DFT results

Formula  Space group  Case  Method  Result
Mg3B2S6  Pnnm  -  HSE06@PBE  calculated minimum direct energy gap 3.062 eV
orthorhombic WMo₂Si₆  C222, orthorhombic  -4.5% biaxial strain in the (001) plane  LAK  calculated band gap 0.47 eV
trigonal PbSi₃C₃Sn  P3m1, trigonal  +0.8% biaxial strain in the (0001) plane  rev-vdW-DF2  total energy per atom referenced to zero strain 2.223 meV per atom; mean in-plane stress σ_∥ (positive = tensile) 2.976 GPa
trigonal Si₂CGe  P3m1, trigonal  -0.8% biaxial strain in the (11-20) plane  PBE  unit-cell edge length a 3.464 Å; c lattice constant 11.71 Å; crystallographic density D_x 3.814 g/cm³; mean nearest-neighbor separation 2.058 Å; shortest C–X distance (X in the first shell) 1.892 Å; distance from C to its farthest first-shell neighbor 2.085 Å